Within r²SCAN+rVV10, a surface Ta atom (bonded to 3 N, and to N of the adsorbate; level with the adsorbate-free surface's top heavy atom) beside reacted NF3 (split into N (on Ta) and 3 × F (on Ta)) on TaN(100) (cubic, clean, distorted) (coverage 0.65 per nm²) (remark: the thin slab distorts; the surface is metastable, as it has a lower form; other products may be lower) is found to have a shortest Ta–N bond length of 1.99 Å, a maximum bond distance r<sub>max</sub>(Ta–N) of 2.05 Å and a Ta–N(ads) bond length of 1.92 Å.